Simulation summary

Task: estimate the DFT (PBEsol) result for Mn2Co3NiAu2N (Fmm2) (-2.25% biaxial strain in the (001) plane).
Answer: density of states within about 0.2 eV of the Fermi level 0.716 states/eV per atom, spin polarisation near the Fermi level -23.76 %, largest spin moment on one atom 2.608 μB, energy relative to the unstrained cell 11.96 meV/atom and mean in-plane stress, positive in tension -7.788 GPa

Task: estimate the AM05 result for Co3AgAu2Sb6 (R-3).
Answer: density of states within about 0.4 eV of the Fermi level 0.674 states/eV per atom

Task: estimate the r2SCAN meta-GGA result for LiAc2OsSe6 (Fm-3m).
Answer: energy of formation -1.18 eV per atom

Q: What does MACE-MPA-0 (machine-learned potential) give for Ba2CoB2O6 (R-3m)?
A: The lowest optical phonon at the zone centre (negative if imaginary) is 28.78 cm⁻¹.

Q: What does r2SCAN meta-GGA give for ZnAlSbSe (R3m)?
A: The hole mass (harmonic mean over directions) is 0.224 m_e, the shear modulus (Hill average) is 30.30 GPa, the Young's modulus (Hill average) is 77.03 GPa, the elastic constant C11 is 99.60 GPa and the elastic constant C12 is 34.24 GPa.

Q: What does r2SCAN meta-GGA give for MgCdZn4Se6 (Cm)?
A: The energy of formation is -0.93 eV per atom.

Q: What does r2SCAN meta-GGA give for Sc4NiPt2Cu (R-3m)?
A: The density is 8.408 g/cm³, the mean distance to the nearest neighbour is 2.785 Å, the lattice constant a is 4.589 Å, the lattice constant c is 22.49 Å and the mean distance from the Cu site to its 8 nearest neighbours is 2.825 Å.

Task: estimate the DFT (PBEsol) result for Pb5HgSe6 (C2/m) ((001)-plane biaxial strain: -0.75%).
Answer: volume 27.3 Å³ per atom

Q: What does AM05 give for Sr2CN2H2 (P-3m1)?
A: The energy of formation is -0.82 eV per atom.

Q: What does r²SCANh give for SrAgTeF (P4/nmm)?
A: The calculated smallest direct gap is 2.537 eV.

Task: estimate the r²SCAN+D4 result for C18H14O2Se2 (P-1) ((001)-plane biaxial strain: -1.5%) (remark: doubtful).
Answer: mean electron mass 1.24 electron masses

Q: What does EAM (force field) give for MgTiAg4 (Cmmm) (+1.5% uniaxial strain along [100], other dimensions held)?
A: The energy relative to the unstrained cell is 2.024 meV/atom and the uniaxial stress, positive in tension is 2.318 GPa.

Task: estimate the PET-MAD-S 1.6 (machine-learned potential) result for ordered Rb0.5K0.5P3 (I422).
Answer: volume 32.8 Å³ per atom

Q: What does GW (G0W0@r²SCAN) give for MgS (P3m1)?
A: The calculated smallest direct gap is 5.313 eV.

Q: What does MS1 give for TaWMo2S8 (Cm)?
A: The density of states within about 0.4 eV of the Fermi level is 0.250 states/eV per atom.

Task: estimate the HSEsol result for TaNbCo3Cu (R3m) (remark: doubtful: a missing or small moment may come from starting with too little spin, or none).
Answer: density of states within about 0.2 eV of the Fermi level 0.429 states/eV per atom